{"formula": "cubic ScPd4Au", "sg": "F-43m", "xc": "SevenNet-0 (machine-learned potential)", "enthalpy of formation [eV/atom]": -0.48}
{"formula": "orthorhombic AgCu", "sg": "Pmma", "xc": "PBEsol+D3(BJ)", "remark": "doubtful: it includes the strain energy of another functional's geometry", "enthalpy of formation [eV/atom]": 0.11}